hybrid DFT (HSE06) gives As1 Ga3 N1 P1 (P3m1, no. 156) a N(E) within ~0.2 eV of E$_{F}$ of 0.053 states/eV per atom.